Simulation summary

We ran PET-MAD-S 1.6 (machine-learned potential) on CdIn2SnO6 [R-3] and found that its lowest zone-center optical phonon frequency (negative if imaginary) is 96.02 1/cm, its orientation-averaged phonon thermal conductivity at 300 K is 6.648 W/m·K, its lattice contribution to the thermal conductivity normal to the c axis at 300 K is 7.192 W/m·K, its lattice thermal conductivity in the c direction at 300 K is 5.559 W/m·K and its average lattice thermal conductivity of the isotopically pure crystal at 300 K is 6.683 W/m·K.

We ran HSE on Ba4AsSe2Br [P2/m] (in the unit cell of Ba4AsSe2Cl) and found that its lowest zone-center optical phonon frequency (negative if imaginary) is 50.25 1/cm.

We ran r²SCAN on Au3InBi2 [I4/mmm] and found that its lowest zone-center optical phonon frequency (negative if imaginary) is 16.09 1/cm.

We ran r²SCAN on CaYIr2 [P4/mmm] and found that its lowest zone-center optical phonon frequency (negative if imaginary) is 99.43 1/cm.

When Zr3S5Te [P3m1] (-1.5% axial strain in the [11-20] direction) is calculated with r2SCAN+D3(BJ), the lowest zone-center optical phonon frequency (negative if imaginary) is 21.99 1/cm.

We ran PET-MAD-S 1.6 (machine-learned potential) on bismuth oxyselenide (Bi2O2Se) [I4/mmm] and found that its lowest zone-center optical phonon frequency (negative if imaginary) is 40.29 1/cm.

When Rh3AsP [I212121] (+2.4% biaxial strain in the (100) plane, other dimensions held) is calculated with r²SCAN, the lowest zone-center optical phonon frequency (negative if imaginary) is -64.97 1/cm.

We ran GGA-PBEsol on wurtzite boron phosphide ((11-20)-plane biaxial strain: +0.75%) and found that its lowest zone-center optical phonon frequency (negative if imaginary) is 211.2 1/cm.

We ran CHGNet 0.3.0 (machine-learned potential) on In4N2PSb [P3m1] (-2% biaxial strain in the (0001) plane) (remark: doubtful: it relaxed to a cell whose proportions differ from the given one's by over 8%) and found that its lowest zone-center optical phonon frequency (negative if imaginary) is 15.85 1/cm.

We ran r²SCAN on SrPtCuZn [R3m] and found that its lowest zone-center optical phonon frequency (negative if imaginary) is 68.59 1/cm.

We ran HSE on VAgGa2 [P4/mmm] and found that its lowest zone-center optical phonon frequency (negative if imaginary) is 52.71 1/cm.

When ZrSe2Br2 [C2/m] (-1.2% biaxial strain in the (001) plane) is calculated with rVV10, the lowest zone-center optical phonon frequency (negative if imaginary) is 53.43 1/cm.

When Sc3Se2S2 [C2/m] (+3% (001) biaxial strain, out-of-plane dimension fixed) is calculated with MACE-MPA-0 (machine-learned potential), the lowest zone-center optical phonon frequency (negative if imaginary) is 80.36 1/cm.

When Zr3TiO [Pm-3m] is calculated with SevenNet-l3i5 (machine-learned potential), the lowest zone-center optical phonon frequency (negative if imaginary) is 96.10 1/cm.

When NaICl2 [C2/c] is calculated with GGA-PBEsol, the lowest zone-center optical phonon frequency (negative if imaginary) is 27.57 1/cm.

When ScAg [Cmcm] is calculated with r²SCAN, the lowest zone-center optical phonon frequency (negative if imaginary) is 88.32 1/cm.

We ran GGA-PBEsol on Ga3AlP2As2 [Fmm2] (under +3.6% shear between [010] and [001]) and found that its lowest zone-center optical phonon frequency (negative if imaginary) is 88.35 1/cm.

We ran GGA-PBEsol on NbCo2B2 [I4/mmm] and found that its lowest zone-center optical phonon frequency (negative if imaginary) is 182.2 1/cm, its e-ph resistivity at 300 K (I ∥ ab) is 18.52 μΩ·cm, its c-axis electron-phonon resistivity at 300 K is 7.919 μΩ·cm, its electron-phonon coupling constant λ is 0.337 and its electronic mean free path at T = 300 K is 6.117 nm.

When InAl3N3P [Pm] is calculated with r²SCAN, the lowest zone-center optical phonon frequency (negative if imaginary) is 111.3 1/cm.

When Pt7Ni [Fm-3m] is calculated with PET-OMat-S (machine-learned potential), the lowest zone-center optical phonon frequency (negative if imaginary) is 66.11 1/cm.

When LiAgIn2 [Fm-3m] is calculated with MACE-MPA-0 (machine-learned potential), the lowest zone-center optical phonon frequency (negative if imaginary) is 85.28 1/cm.

When SrCaSn [F-43m] is calculated with DFT-LDA, the lowest zone-center optical phonon frequency (negative if imaginary) is 124.7 1/cm.

We ran SevenNet-l3i5 (machine-learned potential) on Sn5SSe3Te [R3m] (+0.75% uniaxial strain along [0001]) and found that its lowest zone-center optical phonon frequency (negative if imaginary) is 30.66 1/cm.

We ran PET-OMat-S (machine-learned potential) on SrZn3 [R-3m] and found that its lowest zone-center optical phonon frequency (negative if imaginary) is 60.65 1/cm.

We ran r2SCAN+rVV10 on PbC2O4 [C2/c] (on the lattice of SnC2O4) and found that its lowest zone-center optical phonon frequency (negative if imaginary) is 56.59 1/cm.

We ran Stillinger-Weber (force field) on HgZnSe2 [P6_3mc] and found that its lowest zone-center optical phonon frequency (negative if imaginary) is 31.10 1/cm.

When Cd2YPO6 [R-3] is calculated with r²SCAN, the lowest zone-center optical phonon frequency (negative if imaginary) is 71.38 1/cm, the mean high-frequency relative permittivity is 4.302, the static refractive index n(0) averaged over directions is 2.074 and the signed birefringence (nε − nω) is -0.057.

We ran DFT-LDA on Y4PSb3 [Cmmm] and found that its lowest zone-center optical phonon frequency (negative if imaginary) is 75.07 1/cm.

We ran PET-OMat-S (machine-learned potential) on Cd4MgHgSe5Te [Cm] and found that its lowest zone-center optical phonon frequency (negative if imaginary) is 24.44 1/cm.

When Y3Pt2Zn [P4/mmm] is calculated with HISS, the lowest zone-center optical phonon frequency (negative if imaginary) is 65.20 1/cm.

We ran HSEsol on HfTa2C2 [Immm] and found that its lowest zone-center optical phonon frequency (negative if imaginary) is 125.3 1/cm.

When LaOsSi3 [I4mm] is calculated with MACE-MPA-0 (machine-learned potential), the lowest zone-center optical phonon frequency (negative if imaginary) is 100.8 1/cm.